{"formula": "cubic cerium(IV) oxide", "case": "Ce-site Pt", "xc": "r²SCAN with HSE06 band edges", "remark": "spin-orbit coupling matters here, and is left out; less sure for a partly filled d or f shell; r2SCAN misplaces the host's 4f levels; an unsure finite-size correction; the host's gap may be too narrow", "(6+/3+) defect level above the top of the valence band [eV]": 0.93, "(6+/3+) defect level below the bottom of the conduction band [eV]": 2.70}
{"formula": "amorphous In-Ga-Zn oxide (In:Ga:Zn = 2:3:1)", "case": "O atom (of a hydroxyl; neighbours Ga at 1.93 Å (which has 5 O), In at 2.14 Å (6 O); H at 0.977 Å; 0.98 Å from the defect) at interstitial H (charge -1; as a hydroxyl; nearest metals In at 2.6 Å, Ga at 2.6 Å, In at 2.7 Å, Ga at 2.8 Å and In at 2.8 Å)", "xc": "LAK on r²SCAN geometries", "remark": "such values missed their lab check; a learned potential made the glass; metals trap two of the electrons, and in HSE06 such forms are almost never as stable as charge +1; includes a lasting rearrangement of the glass", "¹⁷O NMR quadrupolar coupling parameter C_Q [MHz]": -6.18, "electric field gradient asymmetry parameter": 0.68}
{"formula": "layered hexagonal phase of AlN containing magnesium at 16.7% and zirconium at 16.7% of the cation sites, constrained to stay flat", "case": "-2% biaxial strain relative to the wurtzite phase's (0001) plane, one Al32Mg8Zr8N48 SQS cell", "xc": "DFT-r2SCAN", "remark": "the same calculation in HSE06 missed its lab check", "calculated energy gap (counting any defect levels) [eV]": 1.16}
{"formula": "added fluorine atom in amorphous Ta36Si14N50", "case": "averaged over structural models", "xc": "DFT-r2SCAN", "remark": "not checked against measurements; a cell of the glass isn't fully settled; a most stable site has a host atom moved to another place, and a lower one may have been missed; a learned potential made the glass", "quantum zero-point correction to the solution energy at the preferred site from molecular F2 gas [eV]": 0.03}
{"formula": "(0001) face of bare titanium", "case": "ordered monolayer of the thiol C10H5F17S (R-SH → RS* + ½ H2, R = 1H,1H,2H,2H-perfluorodecyl), 3.37 molecules per square nanometre, with 1 in the computational cell", "xc": "rev-vdW-DF2", "remark": "not checked against measurements; r2SCAN+rVV10's magnetism here may be an artefact; without spin, though the layer may be magnetic", "reaction energy per molecule relative to the uncoated surface and gas-phase molecules (negative = favorable) [eV]": -3.34, "reaction energy per unit area relative to the uncoated surface and gas-phase molecules (negative = favorable) [eV/nm²]": -11.2}
{"formula": "SiO2 on 4H-SiC(11-20)", "case": "C atom (bonded to 1 H at 1.10 Å and 3 Si at 1.85 to 1.88 Å; bonded to the added H; 2.2 Å into the 4H-SiC from the interface) at a Si vacancy with added 2 H (charge -2; 2.2 Å into the 4H-SiC from the interface) in a stack", "xc": "r²SCAN ΔSCF on HSE06 geometries", "remark": "atoms' shifts narrowly missed their lab check; one small model of the interface", "XPS binding-energy shift of C 1s from the same atom's defect-free value [eV]": -1.17}
{"formula": "bare tetragonal SrTiO3(001), SrO-ended", "case": "ordered monolayer of the phosphonic acid C6H7O3P (R-PO(OH)2 → RPO3H* + H*, R = phenyl, H* on a surface anion)", "xc": "rev-vdW-DF2", "remark": "this kind of calculation missed its lab check; at one density or more, protons moved, so the layer isn't quite the equation's product; at one density or more, includes a rearrangement of the surface", "energetically most favorable coverage on a per-molecule basis (out of 2.2, 3.3 and 4.95) [molecules/nm²]": 2.20}
{"formula": "cyclo[CCH2CH2CHCHCHCH2CH](ads) on Ir(100)", "xc": "rev-vdW-DF2", "remark": "this method missed its lab check", "E_form using CH4 gas and H2 gas as references [eV]": 5.80}
{"formula": "GaN(0001), with three Cl for every four top Ga atoms", "case": "one impact of a neutral 25 eV Kr atom, incident along the normal, on a line that passes 1.42 Å from Cl 1.8 Å above the top and 0.16 Å from Ga 0.1 Å below the top, slab at 0 K, at the moment of the greatest force on the projectile", "xc": "RPBE on r²SCAN geometries", "remark": "not checked against measurements; one trajectory, not a mean", "potential energy relative to the slab at rest and the projectile at infinity [eV]": 10.96}
{"formula": "shorted Hf0.5Zr0.5O2-based FeCAP (Pca21 phase, (001) orientation) with Cu(001) electrodes", "case": "8 cation layers, ordered cation arrangement, fcc copper pseudomorphic to the film, single ferroelectric domain, abrupt junctions, P relative to centrosymmetric cubic fluorite", "xc": "LDA on r²SCAN+rVV10 geometries", "remark": "the same calculation in r2SCAN+rVV10 missed its lab check; includes any change in the interface's bonding", "electron barrier change ΔΦn upon polarization switching (away from the electrode minus toward it) [eV]": -0.32}
{"formula": "a-Al2O3-coated a-InGaZnO4", "case": "Zn atom (bonded to 1 H at 1.79 Å and 3 O at 1.90 to 2.04 Å; bonded to the added H; 1.7 Å into the amorphous InGaZnO4 from the interface) at an O vacancy with added 2 H (charge +2; 1.7 Å into the amorphous InGaZnO4 from the interface) in a stack", "xc": "HSE06 ΔSCF", "remark": "atoms' shifts narrowly missed their lab check; one small model of the interface", "XPS binding-energy shift of Zn 2p from the same atom's defect-free value [eV]": 0.94}
{"formula": "zinc-blende gallium(III) arsenide", "sg": "F-43m", "case": "As-site O, total magnetic moment 1 μB for q = 0 and 0 μB for q = -1", "xc": "DFT-HSE06", "remark": "one charge is never the lowest (negative U); one vibration describes it poorly; from an extrapolated curve; such barriers missed their lab check, and real ones can be far lower", "Marcus-theory energy barrier to electron capture, initial charge 0 [eV]": 0.02, "ΔEb for hole capture, q = -1 (classical, from potential energy curves along the configuration coordinate) [eV]": 0.00, "Eb (Marcus), hole capture, q = -1 [eV]": 0.01}
{"formula": "OH-terminated α-cristobalite SiO2(101) with 4.9 single Si-OH groups per nm²", "case": "band of the O-H stretch of hydrogen-bonded OH bonded to Si (one mode per cell) at the reacting site before the step O-HfCl(OH)2* + H2O → O-Hf(OH)3* + HCl (earlier: HfCl4 binds at O-H and loses Cl as HCl, then H2O replaces the grafted group's Cl with OH, releasing HCl (twice)), simulation cell of 1.6 nm²", "xc": "r²SCAN+rVV10", "remark": "such values missed their lab check in r2SCAN+rVV10; rough for a hydrogen-bonded group", "anharmonic wavenumber ν̃_anh (Morse approximation) [cm⁻¹]": 3158}
{"formula": "added argon atom in amorphous MoN", "case": "mean of the supercells, without zero-point correction", "xc": "DFT-r2SCAN", "remark": "not checked against measurements; a saddle's energy may be too low, if the glass itself settled; leaves out a cell with no converged saddle; for H in metallic glasses such barriers are mostly above the measured ones; a learned potential made the glass", "Ea,perm per atom (Ar gas reference) [eV]": 7.82}
{"formula": "InGaZnO4 (amorphous, 6.9 surface OH per nm²)", "case": "W atom (in F4W; bonded to 4 F, and to 2 O of the surface) of the adsorbed product of the step O-H* + O-WF5* → (O)2WF4* + HF (earlier: WF6 binds at O-H and loses F as HF), θ = 0.86 nm⁻²", "xc": "r²SCAN ΔSCF on r²SCAN+rVV10 geometries", "remark": "its lab check passed, but had no case like this; one small patch, and a learned potential made the glass; the surface is metastable, as it has a lower form; its calibration, in a metal, may not carry over; the product may have lower forms; less sure, as electrons probably drifted into a level that the hole pulls down; functionals disagree widely; less sure for a transition metal in a compound", "W 4f7/2 core ionization energy (relative to the vacuum level of the surface with no adsorbate, calibrated using one experimental peak) [eV]": 41.73}
{"formula": "the reaction HCN* → CH* + N* on Mo/Si-terminated tetragonal MoSi2(110)", "xc": "harmonic transition-state theory on RPBE//rev-vdW-DF2", "base-10 logarithm of the forward reaction rate constant in s⁻¹ at 200 °C": -0.7, "base-10 logarithm of the forward reaction rate constant in s⁻¹ at 300 °C": 1.8, "base-10 logarithm of the forward reaction rate constant in s⁻¹ at 400 °C": 3.6, "log10 of the site-normalized backward rate constant in s⁻¹ at unit coverages, 300 °C": -8.2, "log10 of the probability of reaction per surface impingement from the gas at 300 °C": -3.2}